With AM05, we obtain for intermetallic Ti2RuZn [No. 123] a D(E) averaged from about 0.2 eV below to about 0.2 eV above E_F of 0.436 states/eV per atom and a Fermi velocity averaged over the Fermi surface of 3.090 10⁵ m/s.

With SCAN+rVV10, we obtain for barium gold indium germanide (BaAuInGe2) [No. 119] a D(E) averaged from about 0.2 eV below to about 0.2 eV above E_F of 0.228 states/eV per atom.

Calculations on tin selenide (SnSe3) [No. 123] with LDA (remark: doubtful) yield a D(E) averaged from about 0.2 eV below to about 0.2 eV above E_F of 0.518 states/eV per atom and a Fermi velocity averaged over the Fermi surface of 9.360 10⁵ m/s.

Calculations on C5 Si2 Ti1 W2 [No. 160] ([0001] axis strained uniaxially by +1%) with optB86b-vdW yield a D(E) averaged from about 0.2 eV below to about 0.2 eV above E_F of 0.363 states/eV per atom.

With LAK, we obtain for intermetallic Sc3RuAg2 [No. 123] (+2% strain along [001], no Poisson relaxation) a D(E) averaged from about 0.2 eV below to about 0.2 eV above E_F of 0.660 states/eV per atom, a strain energy of 2.462 meV/atom and a uniaxial tensile stress (negative in compression) of 1.908 GPa.

With HSE06, we obtain for V6WSn [Pm-3] (on the lattice of V6WGe) a D(E) averaged from about 0.2 eV below to about 0.2 eV above E_F of 0.508 states/eV per atom.

With r²SCAN, we obtain for intermetallic WNi4Cu [No. 216] a D(E) averaged from about 0.2 eV below to about 0.2 eV above E_F of 0.910 states/eV per atom, a direction-averaged Drude plasma frequency of 3.208 eV and a direction-averaged ρλ of 10.90 10⁻¹⁶ Ω m².

With LDA, we obtain for Hf1 Se1 Te1 [No. 156] (P = 6 GPa) a D(E) averaged from about 0.2 eV below to about 0.2 eV above E_F of 0.302 states/eV per atom.

Calculations on C2 Si1 W1 [No. 186] with HSEsol+SOC yield a D(E) averaged from about 0.2 eV below to about 0.2 eV above E_F of 0.250 states/eV per atom.

Calculations on scandium molybdenum tin nitride (ScMoSnN) [No. 186] with mBEEF yield a D(E) averaged from about 0.2 eV below to about 0.2 eV above E_F of 0.320 states/eV per atom.

Calculations on intermetallic Ti3Sn [No. 221] (+1% strain along [111], no Poisson relaxation) with HSE06 yield a D(E) averaged from about 0.2 eV below to about 0.2 eV above E_F of 0.846 states/eV per atom, a strain energy of 1.501 meV/atom and a uniaxial tensile stress (negative in compression) of 2.563 GPa.

With r²SCAN, we obtain for C1 N2 Zr4 [No. 119] a D(E) averaged from about 0.2 eV below to about 0.2 eV above E_F of 0.603 states/eV per atom.

With HISS, we obtain for PtSi2 [Fm-3m] (on the lattice of NiSi2) a D(E) averaged from about 0.2 eV below to about 0.2 eV above E_F of 0.128 states/eV per atom.

With LDA+U+SOC, we obtain for SrGdZn2Ga2 [P-3m1] a D(E) averaged from about 0.2 eV below to about 0.2 eV above E_F of 0.379 states/eV per atom, a max. atomic spin moment m_s of 6.878 Bohr magnetons and a maximum absolute m_orb over all atomic sites of 0.006 Bohr magnetons.

Calculations on silver silicide (Ag2Si) [No. 166] with HSE06 yield a D(E) averaged from about 0.2 eV below to about 0.2 eV above E_F of 0.192 states/eV per atom, an arithmetic mean of the Voigt and Reuss shear moduli of 31.03 GPa, a VRH-averaged elastic modulus E of 83.09 GPa, a c11 of 138.1 GPa, a c12 of 72.71 GPa and a c13 of 50.53 GPa.

Calculations on intermetallic Mg6Ag2Pd [No. 164] (in the unit cell of Mg6Rh2Pd) with r²SCAN yield a D(E) averaged from about 0.2 eV below to about 0.2 eV above E_F of 0.267 states/eV per atom.

With rSCAN, we obtain for intermetallic TiNiCuIn [No. 216] a D(E) averaged from about 0.2 eV below to about 0.2 eV above E_F of 0.480 states/eV per atom and a Fermi velocity averaged over the Fermi surface of 3.375 10⁵ m/s.

Calculations on C1 N2 Ta2 Ti1 [No. 164] with AM05 yield a D(E) averaged from about 0.2 eV below to about 0.2 eV above E_F of 0.413 states/eV per atom.

With LAK, we obtain for half-Heusler MgPtSb ((110) biaxial strain, ε = +1%) a D(E) averaged from about 0.2 eV below to about 0.2 eV above E_F of 0.398 states/eV per atom, a Fermi velocity averaged over the Fermi surface of 8.266 10⁵ m/s, a strain energy of 1.896 meV/atom and a ⟨σ_∥⟩ (tension positive) of 1.416 GPa.

Calculations on intermetallic BaIn2Ga2 [No. 139] (P = 4 GPa) with PBEsol yield a D(E) averaged from about 0.2 eV below to about 0.2 eV above E_F of 0.214 states/eV per atom.

Calculations on intermetallic MgPt6Al [No. 123] with HSE06 yield a D(E) averaged from about 0.2 eV below to about 0.2 eV above E_F of 0.566 states/eV per atom.

With PBEsol, we obtain for tantalum niobium vanadium nitride (Ta3NbVN5) [No. 156] a D(E) averaged from about 0.2 eV below to about 0.2 eV above E_F of 0.080 states/eV per atom, an arithmetic mean of the Voigt and Reuss shear moduli of 247.7 GPa, a VRH-averaged elastic modulus E of 601.6 GPa, a c11 of 646.8 GPa, a c12 of 208.6 GPa and a c13 of 152.5 GPa.

With PBEsol, we obtain for intermetallic TaRuIrAl [No. 47] a D(E) averaged from about 0.2 eV below to about 0.2 eV above E_F of 0.470 states/eV per atom, a Fermi velocity averaged over the Fermi surface of 4.945 10⁵ m/s, an arithmetic mean of the Voigt and Reuss shear moduli of 103.5 GPa, a VRH-averaged elastic modulus E of 274.3 GPa, a polycrystalline Poisson's ratio ν (Hill average) of 0.324 and a longitudinal wave velocity of the polycrystalline aggregate of 5.294 km s⁻¹.

Calculations on iridium germanide (IrGe) [No. 62] (in the unit cell of IrSi) with LDA yield a D(E) averaged from about 0.2 eV below to about 0.2 eV above E_F of 0.454 states/eV per atom.

With revTPSS, we obtain for barium lanthanum palladium phosphide (BaLaPd2P2) [No. 164] a D(E) averaged from about 0.2 eV below to about 0.2 eV above E_F of 0.261 states/eV per atom.

Calculations on PtZn2 [I4/mmm] (on the lattice of PtAu2) with AM05 yield a D(E) averaged from about 0.2 eV below to about 0.2 eV above E_F of 0.350 states/eV per atom.

With r²SCAN+rVV10, we obtain for Ge1 Si1 W1 Zr1 [No. 25] a D(E) averaged from about 0.2 eV below to about 0.2 eV above E_F of 0.391 states/eV per atom.

With SCAN, we obtain for zirconium telluride (ZrTe) [No. 187] a D(E) averaged from about 0.2 eV below to about 0.2 eV above E_F of 0.145 states/eV per atom.

Calculations on intermetallic Mg2ScCu [No. 139] with LDA yield a D(E) averaged from about 0.2 eV below to about 0.2 eV above E_F of 0.745 states/eV per atom.

Calculations on cobalt nitride (CoN) [No. 216] with optB88-vdW yield a D(E) averaged from about 0.2 eV below to about 0.2 eV above E_F of 0.749 states/eV per atom and a Fermi velocity averaged over the Fermi surface of 4.843 10⁵ m/s.

With HSEsol, we obtain for SbBP2 [P3m1] a D(E) averaged from about 0.2 eV below to about 0.2 eV above E_F of 0.280 states/eV per atom.

Calculations on intermetallic BaCu2Al [No. 194] with PBEsol yield a D(E) averaged from about 0.2 eV below to about 0.2 eV above E_F of 0.562 states/eV per atom, an arithmetic mean of the Voigt and Reuss shear moduli of 20.54 GPa, a VRH-averaged elastic modulus E of 54.71 GPa, a c11 of 118.6 GPa, a c12 of 48.46 GPa and a c13 of 24.36 GPa.